First-principles data

## PtCl* → Pt* + Cl* on the Si-terminated PtSi(011) surface (b < a < c setting)
harmonic transition-state theory on r2SCAN+rVV10//rev-vdW-DF2 results
remark: the same calculation in rev-vdW-DF2 missed its lab check on barriers; an earlier saddle may be higher
log10 of the forward rate constant in s⁻¹ at 200 °C: 7.1
log10 of the forward rate constant in s⁻¹ at 300 °C: 7.9
log10 of the forward rate constant in s⁻¹ at 400 °C: 8.5
base-10 logarithm of the per-site reverse rate constant in s⁻¹ at 300 °C and unit coverages: 4.9

## the reaction SiFCH3* → SiCH3* + F* on Si-terminated hexagonal MoSi2(10-11)
harmonic transition-state theory on optB88-vdW//rev-vdW-DF2 results
remark: the same calculation in rev-vdW-DF2 missed its lab check on barriers
log10 of the forward rate constant in s⁻¹ at 200 °C: 7.3
log10 of the forward rate constant in s⁻¹ at 300 °C: 8.2
log10 of the forward rate constant in s⁻¹ at 400 °C: 8.8
base-10 logarithm of the per-site reverse rate constant in s⁻¹ at 300 °C and unit coverages: 7.5